Simulation summary

1. a single Re adatom on bare GaN(10-10): transition-state theory on r2SCAN+rVV10 (remark: this method missed its lab check on barriers; a lower site may have been missed; the adatom is metastable, as it's lower once it enters or rearranges the surface; assumes that the spin changes freely along the path) jump rate per path in the next-easiest direction after the easiest at 25 °C 5.3e-19 s⁻¹, jump rate per path in the next-easiest direction after the easiest at 100 °C 1.4e-12 s⁻¹, jump rate per path in the next-easiest direction after the easiest at 250 °C 3e-05 s⁻¹, jump rate per path in the next-easiest direction after the easiest at 400 °C 0.34 s⁻¹
2. NiCl2 adsorbed on Si-terminated NiSi2(111) precovered with 6.1 I per nm², 1.15 nm² cell: r2SCAN+rVV10//rev-vdW-DF2 (remark: the same calculation in rev-vdW-DF2 missed its lab check on clean surfaces; a bond is so stretched that an adsorbate may be little more than its pieces) adsorption energy E_ads (negative = bound) -2.70 eV
3. bcc W Σ9 (114)[1-10] symmetrical tilt grain boundary containing Al, replacing W, 4.69 solute atoms per nm²: r2SCAN shortest Al–W interatomic distance 2.59 angstrom, Al solute Bader net charge 1.70 e, Δδn (normal expansion, relative to clean GB) -0.25 angstrom
4. alpha-Al2O3, Ca at the Al position next to N at the O position, charge +1, spin 1/2, about C1 symmetry, nucleus: Al with 4 O at 1.75 to 2.13 Å and 1 N at 1.88 Å, 1.88 Å from the atom with the most spin: PBEsol on HSE06 geometries (remark: this charge is never the stable one; the isotropic part lacks core polarization) isotropic hyperfine parameter a for ²⁷Al -0.07 MHz, b(²⁷Al) = (A∥ − A_iso)/2 2.16 MHz
5. ScAl (space group Pm-3m), Mn at the Sc position: r2SCAN QTAIM atomic charge q(Mn) -0.24 e, local magnetic moment on Mn 3.73 Bohr magnetons, trace of the relaxation volume tensor -7.9 Å3, minimum Mn-Al distance 2.76 angstrom, minimum Mn-Sc distance 3.38 angstrom
6. AlH(CH3)2(ads) → Al(CH3)2(ads) + H(ads) on Al-terminated RuAl(100) at an EtCp precoverage of 2.5 nm⁻², periodic surface cell of 1.61 square nanometres: optB88-vdW//rev-vdW-DF2 (remark: this method puts whole depositions too far uphill; the layer rearranges into a higher form than its reference, and a lower one may exist; an adsorbed state may be short-lived; the search may have missed a lower arrangement of the layer) energy change of the surface reaction, each species adsorbed on its own 0.98 eV
7. hydroxylated monoclinic ZrO2(-111) surface (4.5 bridging OH/nm²), C atom (bonded to 3 H and S) of intact adsorbed MeSH, coverage 0.75 × 10¹⁴ cm⁻²: r2SCAN ΔSCF on r2SCAN+rVV10 geometries (remark: its lab check passed, but had no case like this; at best metastable, as a reacted form is lower) binding energy Eb of the carbon 1s level with respect to the vacuum level of the surface without adsorbates (calibrated to one measured line) 290.54 eV
8. Si2Cl6* dissociation to 2 SiCl3* on Mo3Si(110) (Si-terminated) with a preadsorbed PF3 coverage of 3.0 nm⁻², periodic surface cell of 1.35 square nanometres: harmonic transition-state theory on optB88-vdW//rev-vdW-DF2 (remark: the same calculation in rev-vdW-DF2 missed its lab check on clean surfaces' barriers; the layer rearranges into a higher form than its reference, and a lower one may exist; only an estimate, as no saddle converged; may be too fast, as any rise to the separated fragments isn't counted) log10 of the forward rate constant in s⁻¹ at 200 °C 5.5, log10 of the forward rate constant in s⁻¹ at 300 °C 6.7, log10 of the forward rate constant in s⁻¹ at 400 °C 7.5
9. the gas-phase ion-pair formation e⁻ + PtF(acac) → PtF⁻ + acac⁺ (rearranged) + e⁻, acac: acetylacetonato: ωB97M-V//ωB97X-D3(BJ) (remark: not checked against measurements) thermochemical threshold at 0 K 9.84 eV
10. amorphous oxide of In and Zn in the atomic ratio 5:1, In atom (bonded to 6 O at 2.14 to 2.46 Å), quenched structure 4, no defects: HSE06 on r2SCAN geometries (remark: such values missed their lab check, which had only other elements; a learned potential made the glass) ¹¹⁵In NQCC (C_Q) -66 MHz
11. amorphous oxide of In and Ga in the atomic ratio 1:2, O atom (bonded to 1 In and 2 Ga; 2.83 Å from the defect) at interstitial H (charge +1; as a hydroxyl; nearest metals Ga at 2.4 Å, In at 2.6 Å, In at 2.7 Å, In at 2.9 Å and Ga at 3.1 Å): r2SCAN (remark: not checked against measurements; a learned potential made the glass; without the cell's charged background, about 0.2 eV higher per unit of positive charge; with the core hole its sign may differ) initial-state O 1s binding energy relative to the average for oxygen in the defect-free film -0.32 eV, O 1s binding energy shift in the initial-state approximation, relative to the same atom without the defect -0.25 eV
12. amorphous oxide of In and Zn in the atomic ratio 1:5, Zn atom (bonded to 4 O; 2.41 Å from the defect) at an O vacancy (charge +2; the missing O was bonded to 4 Zn; nearest metals Zn at 2.1 Å, Zn at 2.4 Å, Zn at 2.5 Å, Zn at 3.1 Å and Zn at 3.2 Å): LAK on r2SCAN geometries (remark: such values missed their lab check; a learned potential made the glass; includes a lasting rearrangement of the glass) electric quadrupole interaction constant C_Q(⁶⁷Zn) 41.6 MHz
13. bixbyite In2O3 (space group Ia-3), Zr at the In position next to F in an interstitial position, charge +1, spin 1/2, on the In site with 6 O at a mean 2.19 Å, about C1 symmetry, nucleus: In with 6 O at 2.11 to 2.22 Å, 4.67 Å from the atom with the most spin: PBEsol on HSE06 geometries (remark: a lower, rearranged state exists; the isotropic part lacks core polarization) indium-115 isotropic HFC constant -25.4 MHz, anisotropic ¹¹⁵In hyperfine interaction constant b (A∥ = a + 2b) 1.60 MHz
14. β-Si3N4(0001) surface with 6.0 NH2 groups and 6.0 NH groups per nm², etch step (*N)2(*NH)Si(CF3) + HCl(g) → (*N)2(*NH)SiCl + CHF3(g) (HCl replacing CF3), lateral cell size: 1.50 nm²: transition-state theory on HSE06-D3(BJ)//r2SCAN+rVV10 with a CCSD(T) cluster correction (remark: r2SCAN+rVV10 missed its lab check on barriers; a higher saddle may lie on the way) log10 of the reaction rate per free site in s⁻¹ from the gas phase at 1 Torr and 250 °C -19.6, log10 of the reaction rate per free site in s⁻¹ from the gas phase at 1 Torr and 600 °C -10.4
15. amorphous In-Ga-Zn oxide (In:Ga:Zn = 3:2:1), O atom (bonded to 3 In and 1 Zn; 2.88 Å from the defect) at an O vacancy holding two H (charge +2; as one H on metal and a hydroxyl; the missing O was bonded to 2 In, 1 Ga and 1 Zn; nearest metals Zn at 1.8 Å, Ga at 1.9 Å, In at 2.8 Å, In at 2.8 Å and In at 3.2 Å): r2SCAN (remark: not checked against measurements; a learned potential made the glass; without the cell's charged background, about 0.2 eV higher per unit of positive charge; with the core hole its sign may differ) initial-state O 1s binding energy relative to the average for oxygen in the defect-free film 0.68 eV, O 1s binding energy shift in the initial-state approximation, relative to the same atom without the defect 0.27 eV
16. Ta4N3 (space group I4/mmm), C trapped at a vacancy of N, the lowest of the inequivalent N sites, C next to 6 Ta: PBEsol on rescaled r2SCAN geometries (remark: not checked against measurements) vacancy trapping energy of interstitial carbon neglecting zero-point energy (positive when trapping is favorable) 0.61 eV, C–vacancy binding energy (relative to interstitial C, positive for attraction, with r2SCAN ZPE correction) 0.59 eV
17. one adsorbed W atom on an V(110) substrate: RPBE (remark: the same calculation in r2SCAN+rVV10 missed its lab check on metal adatoms; the slab's magnetism may be an artefact) adatom adsorption energy E_ads (gas-phase atom as zero, negative if bound) -5.972 eV
18. InP (space group F-43m), Mn on In's site at the P core of the Lomer edge dislocation, Burgers vector 1/2⟨110⟩, line along ⟨110⟩, glide plane (001), core structure: 5/7 ring, one defect per 16.7 Å of line: r2SCAN (remark: this method missed its lab check in Si; includes the potential of a charged line, which depends on the cell; the crystal between the cell's cores is strongly sheared) Eb to the dislocation (Eb > 0 attractive), EF − E_VBM = 0.37 eV 0.44 eV, Eb to the dislocation (Eb > 0 attractive), EF − E_VBM = 0.61 eV 0.44 eV
19. bare TiN (100) substrate, F atom (bonded to C, and to Ti of the surface; one of 2 alike) of intact adsorbed CH2F2, coverage 0.86 × 10¹⁴ cm⁻²: RPBE ΔSCF on r2SCAN+rVV10 geometries (remark: its lab check passed, but had no case like this; the hole is probably overscreened in this small cell) EB(F 1s) (EF = 0, calibrated to one experimental line) 688.74 eV
20. aqueous [TaO(H2SiO4)(OH)3(H2O)]²⁻ ion, distorted octahedral, singlet, ligand bound by 1 O, protonated at O ×2; ligand, in any protonation state: silicate: ωB97M-V/SMD//B3LYP-D4 with no outer waters IAO charge on Ta 1.87 e, Σq_IAO over the H2SiO4 ligand -1.43 e, net charge of the inner-sphere water molecule in the intrinsic atomic orbital basis -0.01 e, intrinsic atomic orbital (IAO) partial charge of the oxo ligand -0.88 e, IAO charge per coordinated OH group (avg.) -0.52 e, highest IAO charge on any H atom 0.409 e
21. intermediate in the aqueous cleavage of the Si-O bond of Si(OH)3-OSi(NH2)3 (a cluster model of silicon oxynitride) by HF with H3O⁺, 3 further explicit waters, etchant at 1 mol/L, its parts already together, associative path; at this point: adduct: B3LYP-D4/C-PCM d(Si–O) for the bond to the leaving group 1.738 angstrom, silicon–fluorine distance in the new bond 1.742 angstrom, new bond–leaving group bond angle 179 degrees
22. amorphous oxide of Ga and Zn in the atomic ratio 5:1, O atom (neighbours Ga at 1.83 Å (which has 4 O), Ga at 1.86 Å (4 O), Ga at 1.99 Å (5 O); 2.38 Å from the defect) at an O vacancy holding one H (charge +1; as H on metal; the missing O was bonded to 3 Ga; nearest metals Ga at 1.7 Å, Ga at 2.3 Å, Ga at 2.5 Å, Ga at 2.9 Å and Ga at 3.3 Å): r2SCAN (remark: such values missed their lab check; a learned potential made the glass) C_Q (e²qQ/h) of ¹⁷O 5.62 MHz, quadrupolar asymmetry parameter ηQ 0.60
23. HCl-mediated In–O bond scission in the In2O3 model cluster InF2(H2O)-OIn(OH)2(H2O) in water, reactants plus 3 explicit H2O, preformed etchant complex conc. 1 M, incoming group attaches to the metal first: ωB97M-V/C-PCM//B3LYP-D4 (remark: this method missed its lab check; the metal has fewer neighbors than in many solids, so may react far more easily than its film; the metal may hold too few waters; ωB97M-V's barriers on metals are below measured ones; forms with a further bridge, which can be much lower, were left out) Gibbs energy of activation at 25 °C taken as the largest increase from the reactants or any preceding minimum 41.9 kJ mol⁻¹, log10 of the Eyring rate constant per bond (s⁻¹) at 25 °C and 1 M preassociated etchant 5.5
24. SiCl(CH3)2(N(CH3)2) + HCl → SiCl2(CH3)(N(CH3)2) + CH4 (gas phase): CCSD(T)//ωB97X-D3(BJ) heat of reaction ΔH at 298 K -95.7 kJ mol⁻¹